unsupported 8-cation-layer (011) slab cleaved from ferroelectric o-Hf0.5Zr0.5O2 (Pca21), 3 OH⁻ attached to the positive polar surface and 3 H⁺ to the negative one per 75 Å², 1×2 in-plane supercell, polar c axis, Hf planes alternating with Zr planes
functional: r2SCAN+rVV10
remark: not checked against measurements; it may have no barrier to the lower form; only metastable
interlayer relaxation between cation layers 7 and 8 relative to the bulk (numbered from the positive polar surface): -6.5 %